Simulation summary

an independent-particle absorption spectrum (r2SCAN+rVV10, shifted to HSE06's gap) gives stannite-type CuInS₄Zn₂ a calculated optical absorption edge minus bandgap of 0.04 eV, a birefringence at 589 nm of 0.118 and a refractive index n (λ = 589 nm) of 2.73.
DFT (PBEsol) predicts that N₃Y₂Zr₂ (R3̄m) has a ρ of 6.39 g cm⁻³, an E_hull (compound itself excluded from the hull) of 59 meV atom⁻¹ and a DOS(EF) of 0.53 per eV per atom.
r2SCAN meta-GGA gives zinc-blende beryllium selenide (F4̄3m) a volume of 17.2 Å³/atom.
Boltzmann equation in r2SCAN+U predicts that Ag2CrO2 (P-3m1) has an off-diagonal share of the phonon thermal conductivity at 300 K in an r2SCAN+U BTE calculation of 0.72 % and a mean relative phonon linewidth at 300 K (BTE, r2SCAN+U) of 2.35 %.
r2SCAN meta-GGA predicts that CaC4O4 (I4/mcm) has a ρ of 2.50 g cm⁻³, an E_hull (compound itself excluded from the hull) of 347 meV atom⁻¹ and a cohesive energy of 6.11 eV/atom.
r2SCAN meta-GGA predicts that Tm6Ni2Ga (Immm) has a plasma frequency anisotropy ωp,mid/ωp,max along the principal axes of 0.81, a planar-surface αs of 42 %, a T_vis (daylight, 10 nm thick film) of 26 %, a −Re(ε)/Im(ε) at a wavelength of 633 nm of 0.16, a reflectance R at λ = 633 nm of 57 % and a polarization-dependent reflectance difference (633 nm) of 9 points.
r2SCAN+U predicts that NaMn(CO3)2 (P-1) has a largest atom-resolved magnetic moment of 3.43 μ_B, a Js of 0.00 T and a lowest energy among non-FM spin configurations, referenced to FM of -8 meV per magnetic atom.
r2SCAN meta-GGA predicts that the (112̄2) hexagonal Mn₅Si₃ surface (P6₃/mcm) has a vacuum work function of 4.27 eV.
r2SCAN meta-GGA gives CMo₃Os₂ (P4₁32) a magnetic moment of 0.00 μB per atom.
r2SCAN meta-GGA gives the (112̄6) Au₂Sr₃ surface (R3̄) a vacuum work function of 2.68 eV.
r2SCAN meta-GGA predicts that moissanite-6H (silicon carbide) has a max. principal κL (300 K, BTE, r2SCAN) of 420.91 W/m·K and a r2SCAN gain in phonon thermal conductivity at 300 K with all elements monoisotopic of 12.8 %.
r2SCAN+rVV10 predicts that As₂Ca₂Mn (Ibam) has a ρ of 3.99 g cm⁻³, an E_hull (compound itself excluded from the hull) of -20 meV atom⁻¹ and a cohesive energy of 3.98 eV/atom.